First-principles data

Br3 Fe1 Tl1 (001) surface (Pnma), 7.5 Å film
functional: LDA
density of electronic states g(E) within roughly 0.2 eV on either side of the Fermi level: 1.353 states/eV per atom
spin polarization near the Fermi level: -100 %
maximum spin magnetic moment on a single atom: 3.332 μB

Ge2 Sn1 (Imma)
functional: optB88-vdW
density of electronic states g(E) within roughly 0.2 eV on either side of the Fermi level: 0.081 states/eV per atom

Al1 Ga1 Hf1 (001) surface (P4/nmm), 20.9 Å film
functional: HSE06
density of electronic states g(E) within roughly 0.2 eV on either side of the Fermi level: 0.366 states/eV per atom

Al1 Sb1 Ti4 (110) surface (C2/m), 10.2 Å film
functional: HSE06
density of electronic states g(E) within roughly 0.2 eV on either side of the Fermi level: 0.737 states/eV per atom

Pt1 Y6 Zn5 (010) surface (Cmmm), 7.4 Å film
functional: r2SCAN
density of electronic states g(E) within roughly 0.2 eV on either side of the Fermi level: 0.845 states/eV per atom

AuCu2 (I4/mmm), (110) surface, 10.8 Å film
functional: N12
density of electronic states g(E) within roughly 0.2 eV on either side of the Fermi level: 0.302 states/eV per atom

Hf4 Rh5 Sc1 (P4/mmm)
functional: r2SCAN
density of electronic states g(E) within roughly 0.2 eV on either side of the Fermi level: 0.813 states/eV per atom

Nb4SbSe8 (F-43m), (001) surface, 15.8 Å film
functional: PBEsol
density of electronic states g(E) within roughly 0.2 eV on either side of the Fermi level: 0.515 states/eV per atom

Au1 Ni1 Sn4 (101) surface (P4/mmm), 7.4 Å film
functional: r2SCAN
density of electronic states g(E) within roughly 0.2 eV on either side of the Fermi level: 0.400 states/eV per atom

Ti4Co (I4/m), (100) surface, 10.5 Å film
functional: HSE06
density of electronic states g(E) within roughly 0.2 eV on either side of the Fermi level: 0.671 states/eV per atom

Co1 Ir2, (110) surface slab, about 9 Å thick ({100} on the underlying cubic axes), with Rh for the outermost Co
functional: MS-PBEl
density of electronic states g(E) within roughly 0.2 eV on either side of the Fermi level: 1.165 states/eV per atom
spin polarization near the Fermi level: -5.51 %
maximum spin magnetic moment on a single atom: 1.453 μB

Ag2 Bi1 In3 (110) surface (Fmm2), 4.9 Å film
functional: PBEsol
density of electronic states g(E) within roughly 0.2 eV on either side of the Fermi level: 0.428 states/eV per atom

Ge2 Ho1 Ni2 (I4/mmm)
functional: PBEsol
remark: not the ground state
density of electronic states g(E) within roughly 0.2 eV on either side of the Fermi level: 1.966 states/eV per atom
spin polarization near the Fermi level: -63.57 %
maximum spin magnetic moment on a single atom: 3.618 μB

Ag3Cu4 (I4/mmm), (100) surface, 7.1 Å film
functional: HSE12s
density of electronic states g(E) within roughly 0.2 eV on either side of the Fermi level: 0.243 states/eV per atom

Au1 In2 La3 Mg1 Pt2 (110) surface (Amm2), 8.0 Å film
functional: EV93
density of electronic states g(E) within roughly 0.2 eV on either side of the Fermi level: 0.754 states/eV per atom

Al2 Ca1 Pt1, (11-20) surface slab, about 9 Å thick (on the ordered crystal's own axes)
functional: WC
density of electronic states g(E) within roughly 0.2 eV on either side of the Fermi level: 0.473 states/eV per atom

Al1 Co4 Ga3 (P4/mmm)
functional: rMS-RPBEl
density of electronic states g(E) within roughly 0.2 eV on either side of the Fermi level: 0.545 states/eV per atom

Ag1 Ru1 Sc1 Zr1 (P4mm)
functional: r2SCAN
density of electronic states g(E) within roughly 0.2 eV on either side of the Fermi level: 0.781 states/eV per atom
Fermi-surface average of vF: 3.553 10⁵ m/s

Ca1 Ir1 Rh1 Sn2 (100) surface (P4/nmm), 4.4 Å film
functional: vdW-DF3-opt1
remark: doubtful
density of electronic states g(E) within roughly 0.2 eV on either side of the Fermi level: 0.662 states/eV per atom

Ga1 Ge2 Ni2 (100) surface (Pmmn), 6.0 Å film
functional: r2SCAN
density of electronic states g(E) within roughly 0.2 eV on either side of the Fermi level: 0.440 states/eV per atom

Mo1 Ta1 W2 (110) surface (F-43m), 11.2 Å film
functional: r2SCAN+SOC
density of electronic states g(E) within roughly 0.2 eV on either side of the Fermi level: 0.624 states/eV per atom

Hf5Mn4Ru (P4/mmm)
functional: r2SCAN
density of electronic states g(E) within roughly 0.2 eV on either side of the Fermi level: 1.128 states/eV per atom
spin polarization near the Fermi level: -50.54 %
maximum spin magnetic moment on a single atom: 3.394 μB

Au2 Si2 Th1 (100) surface (I4/mmm), 8.6 Å film
functional: MS0
density of electronic states g(E) within roughly 0.2 eV on either side of the Fermi level: 0.463 states/eV per atom

Ac2 Cu2 O5 (C2/m)
functional: SG4
density of electronic states g(E) within roughly 0.2 eV on either side of the Fermi level: 0.242 states/eV per atom